Simulation summary

Crystal	Symmetry	System	Theory	Remark	Result
the gas-phase protolysis Ru(C2H5)Cp(CO)2 + CH3CH2OH → Ru(CH3CH2O)(C2H5)(CO)2 + CpH	-	-	ωB97M-V//ωB97X-D3(BJ)	-	Eckart tunnelling factor κ at 100 °C for the highest TS 1; Eckart tunnelling factor κ at 200 °C for the highest TS 1; Eckart tunnelling factor κ at 300 °C for the highest TS 1; Eckart tunnelling factor κ at 400 °C for the highest TS 1
gallium zinc oxide (amorphous, 2 Ga per 1 Zn)	-	O atom (bonded to 1 Ga and 2 Zn; 3.06 Å from the defect) at an O vacancy holding one H (charge +1; as H on metal; the missing O was bonded to 2 Ga and 1 Zn; nearest metals Ga at 1.9 Å, Zn at 2.0 Å, Ga at 2.5 Å, Ga at 2.5 Å and Zn at 3.5 Å)	r²SCAN	not checked against measurements; a learned potential made the glass; includes a lasting rearrangement of the glass; without the cell's charged background, about 0.2 eV higher per unit of positive charge; with the core hole its sign may differ	initial-state ΔBE(O 1s) vs. the O mean in the defect-free film -0.33 eV; initial-state O 1s core-level binding energy shift relative to the same atom in the defect-free structure 0.29 eV
(0001) surface of β-Si3N4 terminated by NH2 (6.0 nm⁻²) and NH (6.0 nm⁻²)	-	etch step (*N)2(*NH)HfF + HF(g) + H2O(g) → (*N)2HfF2···*NH2 + H2O(g) (HF adding across the Hf-N back bond (to *NH), with H2O as the proton's relay; Hf in place of the reacting Si atom; the site also has a dative bond to *NH), lateral cell size: 1.50 nm²	HSE06-D3(BJ)//r2SCAN+rVV10	r2SCAN+rVV10 missed its lab check on barriers	intrinsic activation barrier (referenced to the adsorbed reactants) 0.68 eV
hydroxyl-terminated α-Al2O3(0001) (15.3 μ-OH/nm²)	-	band of the antisymmetric deformation of CH3 bonded to Si (6 modes per cell) at the reacting site before the step O-SiMe3* + TiCl4 → O-TiCl3* + SiMe3Cl (earlier: SiMe3(NMe2) binds at O-H and loses NMe2 as HNMe2), slab model with a cell area of 1.4 nm²	GGA-PBEsol	not checked against measurements	IR intensity per cell with the field normal to the surface 11 km/mol
amorphous In-Ga-Zn oxide (In:Ga:Zn = 1:1:2)	-	O atom (bonded to 1 In and 2 Zn; 3.26 Å from the defect) at interstitial H (charge -1; as a hydroxyl; nearest metals Zn at 2.2 Å, In at 2.4 Å, Zn at 2.4 Å, Zn at 2.7 Å and Zn at 3.0 Å)	r²SCAN	such values missed their lab check; a learned potential made the glass; it may ionize in a larger cell; metals trap two of the electrons, and in HSE06 such forms are almost never as stable as charge +1	¹⁷O NMR quadrupolar coupling parameter C_Q 4.89 MHz; quadrupolar asymmetry 0.50
cubic zinc telluride	No. 216	under (111)[1-10] shear, all other stress components relaxed	GGA-PBEsol	-	shear component of the Cauchy stress at an imposed shear strain of 21% 3.12 GPa; shear component of the Cauchy stress at an imposed shear strain of 24.5% 3.37 GPa; shear component of the Cauchy stress at an imposed shear strain of 28% 3.54 GPa; shear component of the Cauchy stress at an imposed shear strain of 31.5% 3.67 GPa; shear component of the Cauchy stress at an imposed shear strain of 35% 3.72 GPa; shear component of the Cauchy stress at an imposed shear strain of 38.5% 3.66 GPa
tetragonal titanium trialuminide	No. 139	V impurity, Δμ_i ≤ 0 and vacancy E_f ≥ 0 as the only bounds on the rich limits, no limits from other compounds	RPBE on r2SCAN geometries	the same calculation in r2SCAN missed its lab check; this route is in doubt	equilibrium activation energy Q for diffusion via Al vacancies in the Ti-rich limit, measured from its lowest-energy site 2.73 eV; Q (V_Al mechanism, equilibrium, Al-rich, from the most stable site) 5.10 eV
Ti:HfO2 in the antipolar Pbca phase, 12.5 cation% Ti	-	in-plane lattice fixed to the polar phase's (001) plane at +2% biaxial strain, most stable orientation of this phase, one Hf28Ti4O64 special quasirandom structure	r2SCAN+rVV10	-	crystal volume per cation-sublattice site 32.92 Å³; mean in-plane stress (tensile positive) 8.0 GPa
w-ZnO with Li at 8.33% of the metal sites and charge-balancing vacancies at 4.17% of the O sites	-	unstressed, one Zn44Li4O46 SQS, uniform polarity inversion across the flat-layer hexagonal state	LDA	the same calculation in r2SCAN+rVV10 missed its lab check; real films switch at far lower fields	intrinsic coercive field from max. dE/dP along the path, forward switching 17.4 MV/cm; intrinsic E_c from the steepest slope of the path (backward) 16.8 MV/cm
uncoated AlN(10-10) substrate	-	ordered monolayer of the thiol C11H24S (R-SH → RS* + H*, R = undecyl, H* on a surface anion), surface density 3.24 molecules per nm², 1 in each cell	r2SCAN+rVV10 on rev-vdW-DF2 geometries	not checked against measurements	monolayer formation energy per molecule from the uncoated substrate and the vapor (negative values favorable) -4.00 eV
wurtzite-type GaN with zinc substituted on 16.7% and silicon on 16.7% of the cation sites	-	ε = 0% (biaxial), (0001) film, Ga32Zn8Si8N48 SQS supercell, collective wurtzite-to-wurtzite inversion via the layered-hexagonal geometry	LDA	not checked against measurements	transition-state energy for polarization switching, relative to the initial polar state 557.5 meV per formula unit; E_reversed − E_initial (dopants fixed in place) 1.8 meV per formula unit; c-axis spontaneous polarization, half the polarization change on switching 139.7 μC cm⁻²
initially bare Au(111), after adsorbing 10.3 F per nm²	-	0.87 nm² cell	rev-vdW-DF2//r2SCAN+rVV10	a rebuilt layer, which a real surface needn't reach; r2SCAN+rVV10 missed its lab check on level shifts	Φ 6.85 eV; ΔWF vs. unmodified surface 1.41 eV
amorphous indium gallium zinc oxide with an atomic ratio of In:Ga:Zn = 3:1:1	-	O atom (bonded to 1 In, 2 Ga and 1 Zn; to 1 In, 1 Ga and 1 Zn without the defect; 3.15 Å from the defect) at interstitial H (charge -1; as H on metal; nearest metals Zn at 1.6 Å, Ga at 1.8 Å, In at 3.1 Å, In at 3.3 Å and In at 3.3 Å)	HSE06 on r2SCAN geometries	such values missed their lab check; a learned potential made the glass; usually not the lowest form at this charge	¹⁷O NMR quadrupolar coupling parameter C_Q -1.56 MHz
N vacancy decorated with 2 F atoms in the interfacial region of Si3N4 on the polar faces of GaN	-	1.4 Å inside the a-Si3N4 layer, measured from interface 2 with the N-face (000-1) of GaN	HISS	one site in one model; not checked against measurements	total detachment energy of 2 F to free atoms at unchanged charge state +1 9.61 eV; total detachment energy of 2 F to free atoms at unchanged charge state 0 10.01 eV; total detachment energy of 2 F to free atoms at unchanged charge state -1 10.91 eV; binding energy of 2 F atoms with respect to free atoms, positive for bound, Fermi level at the GaN valence-band edge 10.79 eV; binding energy relative to 2 free F atoms (positive if bound), Fermi level at mid-gap of GaN 9.61 eV; binding energy of 2 F atoms with respect to free atoms, positive for bound, Fermi level at the GaN conduction-band edge 10.91 eV
P substituting for Ni at the coincidence interface of Pnma NiSi(010) with Ta-terminated WC-type TaN(0001)	-	one solute atom per 1.42 nm², matched at 5:19 surface cells, rotated by 7.4°, TaN strained by 3.5% and -3%	r²SCAN	this method missed its lab check; an idealized interface, with no sites tried inside the TaN; the host has moments that may be an artifact; the conductor would break within itself first	solute-induced change in the work of separation per solute atom in the Rice-Wang model, solute on the TaN side after fracture (negative = embrittling) -2.05 eV; shift in the work of separation per unit interface area due to segregation, for cleavage leaving the solute on TaN -0.23 J/m^2
hexagonal tantalum nitride	No. 189	vacancy-mediated Y diffusion, replacing tantalum, with a tantalum-site vacancy as its partner	RPBE on r2SCAN geometries	not checked against measurements; may not be converged with the cell's size	solute–vacancy binding enthalpy at 0 K (positive when the pair is bound) -0.31 eV
Rh(cod)(a) + O(a) → Rh(cyclo[CCH2CH2CHCHCH2CH2CH])(a) + OH(a) on the Rh(100) facet	-	cod: 1,5-cyclooctadiene	r2SCAN+rVV10//rev-vdW-DF2	this method puts whole depositions too far uphill	ΔE_r (each adsorbed species calculated separately) -0.35 eV
α-cristobalite SiO2(101) with a single-silanol density of 4.9 nm⁻²	-	band of the symmetric C-H stretch of CH3 bonded to N (6 modes per cell) at the reacting site after the step Ge-O-H* + Hf(NMe2)4 → Ge-O-Hf(NMe2)3* + HNMe2 (earlier: GeCl4 binds at O-H and loses Cl as HCl, then H2O replaces the grafted group's Cl with OH, releasing HCl (three times)), slab model with a cell area of 1.6 nm²	GGA-PBEsol	the product may have lower forms	average bond length for the stretching mode 1.111 Å
amorphous HfO2 surface with OH at an areal density of 6.7 nm⁻²	-	surface Hf atom (bonded to 5 O, and to O of the adsorbate; 2.9 Å below the adsorbate-free surface's top heavy atom) beside intact adsorbed Ti(OMe)4, 0.84 nm⁻² coverage	r2SCAN ΔSCF on r2SCAN+rVV10 geometries	its lab check passed, but had no case like this; one small patch, and a learned potential made the glass; a bond of the surface opens; less sure for a transition metal in a compound	Hf 4f7/2 binding energy shift relative to the substrate peak 0.29 eV; initial-state term of ΔE_B(Hf 4f7/2) relative to the substrate line 0.19 eV; core-hole screening contribution to the Hf 4f7/2 BE shift relative to the substrate signal 0.10 eV
perovskite BaZrO3 with 1 La for Ba and 1 Li for Ba in 8 formula units	-	lowest arrangement found, stress-free, space group Pm, pseudocubic axes a ≤ b ≤ c, single domain at 0 K and fixed strain	LDA	not checked against measurements; the field probably drives it into or near another form; the cell is polar, so this may be a frozen ferroelectric's response	differential permittivity along c averaged over fields from −1 to +1 MV/cm 79.2; P_ind (1 MV/cm, c axis, stiffer polarity) 4.99 μC cm⁻²; stored energy density U for a 1 MV/cm field in the less polarizable sense of the c axis 2.53 J/cm³; induced polarization at 1 MV/cm in the softer direction along the c axis 8.85 μC cm⁻²; U_stored (E = 1 MV/cm, E ∥ c, softer polarity) 5.23 J/cm³
trigonal divanadium nitride	No. 162	vacancy-mediated Au diffusion, at a V lattice site with a paired V vacancy, rich limits bounded by the pure elements or by spontaneously forming vacancies, no competing compounds included	RPBE on r2SCAN geometries	the same calculation in r2SCAN missed its lab check; diffusion in real samples may be far faster	activation energy for diffusion including vacancy formation in the vanadium-rich limit 4.52 eV; activation energy for diffusion including vacancy formation in the nitrogen-rich limit 3.24 eV
cubic boron monoarsenide	-	copper substitutional on boron, minimum-energy configuration at every charge state	HSE	the spin is unsure; not checked against measurements	algebraically smallest eigenvalue of P_ij, the elastic dipole tensor, in the 0 charge state (positive if the crystal expands) 7.0 eV; intermediate eigenvalue of the elastic dipole tensor in charge state 0 (positive for lattice expansion) 7.7 eV; largest eigenvalue of the defect force-dipole tensor at charge 0 (positive when the defect expands the lattice) 16.6 eV
ZrSiO4	I41/amd	F on O's site next to interstitial H, charge 0, atom: Si with 1 H at 1.45 Å, 3 O at 1.64 to 1.65 Å and 1 F at 2.12 Å, 1.5 Å from the defect	HSE06 ΔSCF on r2SCAN geometries	such values missed their lab check; the frozen core may make Si's shifts 10 to 20% too large	Si 2p binding energy shift with respect to the pristine bulk -0.46 eV
amorphous Ga2O3	-	O atom (of those within 4 Å) whose 1s level changes most at an O vacancy holding one H (charge +1)	HSE06 ΔSCF on r2SCAN geometries	not checked against measurements; a learned potential made the glass; some sites include a lasting rearrangement of the glass	1σ spread of the O 1s core-level binding-energy shift over 24 sites 0.45 eV